Calculated properties

* zincblende gallium monoarsenide [F-43m, No. 216], Ta substituting for Ga (TaGa), charge 0, spin 1, about Td symmetry, nucleus: As with 3 Ga at 2.46 Å and 1 Ta at 2.52 Å, 2.52 Å from the atom with the most spin, mean of 4 alike: DD-PBE0 on HSE06 geometries ⁷⁵As nuclear quadrupole coupling constant -87.3 MHz, Voronoi spin population of the atom 0.032 electrons